Simulation summary

| Compound | Symmetry | System | Functional | Remark | Result |
|---|---|---|---|---|---|
| Ru(CH2CHCHCH)* → Ru* + CH2CHCHCH* on the Ru(10-15) surface | - | - | RPBE//rev-vdW-DF2 | the top lies below the separated reactants or products | barrier height from the adsorbed reactant to the transition state 0.64 eV |
| tetragonal TiSrO3 | No. 140 | hafnium-for-titanium substitution (Hf_Ti), charge 0, atom: O with 1 Ti at 1.93 Å, 1 Hf at 2.03 Å and 4 Sr at 2.65 to 2.95 Å, 2.0 Å from the defect | r2SCAN | - | QTAIM atomic charge of O in the ground state -1.34 e; defect-induced change in the Bader charge on oxygen -0.03 e |
| O-loss channel forming CrCl2⁻ in DEA to gaseous CrOCl2 | - | - | r²SCAN-D4//ωB97X-D3(BJ) | not checked against measurements | 0 K thermochemical threshold energy 2.70 eV |
| ZrCp(NMe2)3 adsorbed on Si(100)-(2×1), with one OH and one H on each dimer, and every OH on the same side of the row | - | coverage 0.85 per nm², intact | RPBE-D3//r²SCAN+rVV10 | not checked against measurements; at best metastable, as a reacted form is lower in r2SCAN+rVV10 | adsorption energy E_ads (negative = exothermic) -0.99 eV |
| wurtzite polymorph of AlN | - | stress-free | HSE06 | - | lattice constant a 3.105 Å; c lattice parameter 4.968 Å |
| SnO2 (tetragonal, P42/mnm) with 1.04% H occupancy of the O site (5.7×10²⁰ cm⁻³) | - | periodic array of neutral dopants, at the undoped r2SCAN lattice, no spin-orbit coupling | TASK on r²SCAN geometries | not checked against measurements | band velocity renormalization v/v_undoped at the Fermi surface (corrected for Brillouin-zone folding) 0.88; spectral weight of the unfolded band at the Fermi surface 91 %; H-derived fraction of the band at the Fermi level EF 0.4 %; contribution of the replaced host atom to the band at the Fermi surface before doping 0.5 % |
| removal of one oxygen atom from an isolated W(O)H2 molecule to leave WH2 | - | - | CCSD(T)//ωB97X-D3(BJ) | not checked against measurements; some of this molecule's thresholds have a large triples correction | bond dissociation energy at 0 K 7.67 eV |
| clean Ge(001)-(2×1) surface | - | band of the Ge-H stretch of GeH bonded to three Ge (one mode per cell) at the reacting site after the step Si2H6(g) → Si2H5* + H* (at neighbouring atoms of two dimers in one row (bare Ge and bare Ge)), 2.6 nm² cell | r²SCAN+rVV10 | the product may have lower forms | harm. freq. 2025 1/cm; anharmonic wavenumber estimated from a Morse potential 1943 1/cm; harmonic wavenumber after deuteration (H → D) 1441 1/cm |
| amorphous InGaZnO4 of low density (5.53 g/cm³) | - | Ga atom (neighbours O at 1.83, 1.83 and 1.86 Å; H at 1.63 Å; nearest metal Zn at 3.09 Å; 1.63 Å from the defect) at an O vacancy holding two H (charge 0; as two H on metals; the missing O was bonded to 1 Ga and 2 Zn; nearest metals Zn at 1.7 Å, Ga at 2.2 Å, Zn at 2.6 Å, Zn at 3.3 Å and Ga at 3.7 Å) | r²SCAN ΔSCF | not checked against measurements; a learned potential made the glass; includes a lasting rearrangement of the glass | Ga 2p BE shift vs. mean Ga BE of the defect-free film -0.40 eV |
| anatase TiO2 with 1 Ba for Ti and 1 O vacancy in 16 formula units | - | lowest arrangement found, stress-free, space group P1 | r²SCAN+rVV10 | not checked against measurements; the anatase cell is partly reconstructed | mean bond distance around Ti 1.933 Å; smallest nearest-neighbor distance around Ti 1.745 Å; Ti-site ECoN 5.6; maximum displacement of titanium atoms from their ideal sites 0.57 Å; mean bond distance around Ba 2.635 Å; smallest nearest-neighbor distance around Ba 2.427 Å |
| wet-etch reaction in which aqueous OH⁻ breaks the Si-Si bond of silicon modeled as a Si(OH)3-SiH2OH cluster | - | 3 further explicit waters, etchant at 1 mol/L, associative path | ωB97M-V/SMD//B3LYP-D4 | this method missed its lab check | gas-phase electronic contribution to the activation free energy at 25 °C 35.8 kJ/mol; continuum solvation term of the activation Gibbs energy ΔG‡ at 25 °C 9.5 kJ/mol; zero-point energy contribution to the Gibbs free energy of activation at 25 °C -3.4 kJ/mol; thermal enthalpy part of the Gibbs energy barrier at 25 °C -2.1 kJ/mol; −TΔS contribution to ΔG‡ at 25 °C 5.4 kJ/mol |
| the aqueous reaction H2O2 + H16OSi10 (SMILES O[Si]12[SiH2][SiH]3[SiH2][SiH]([SiH2][SiH]([SiH2]3)[SiH2]1)[SiH2]2) → H2O + H16O2Si10 (SMILES O[Si]12O[SiH2][SiH]3[SiH2][SiH]([SiH2][SiH]([SiH2]3)[SiH2]1)[SiH2]2) | - | undissociated molecules at 1 mol/L in pure water, no explicit solvent | r²SCAN-D4/SMD//B3LYP-D4 | checked against only a few measurements | reaction Gibbs energy ΔrG at 25 °C -487.7 kJ/mol |